Formula, Space group, System, Functional, Substitution energy E_sub [eV]
Bi2Ge3O9, P6_3/m, "Ni-for-Ge substitution (NiGe), 1 in every 6 substituted", r²SCAN+rVV10, 4.7
CaAsSe3, P1, "C-for-As substitution (CAs) (site 1 of 2), 1 in every 6 substituted", PET-OMat-S (machine-learned potential), 2.8
disilicon carbide, I-4m2, "Bi-for-Si substitution (BiSi) (next to 4 C), 1 in every 20 substituted", DFT-PBEsol, 3.9
InAsS3, -, "P-for-As substitution (PAs) in a sheet, 1 in every 4 substituted", DFT-PBEsol, 0.2